First-principles data

At the DFT-r2SCAN level, HfZr2RhAu2Al3 in Amm2 shows a quadrupole coupling size (Au) of 157 MHz and a highest NQR line (Au) of 79.2 MHz.
At the r²SCAN+SOC level, rubidium molybdenum chloride (Rb3MoCl6) in P-31c shows a magnetic anisotropy constant of 0.0028 MJ/m³ and a magnetic anisotropy energy of 0.0061 meV per magnetic atom.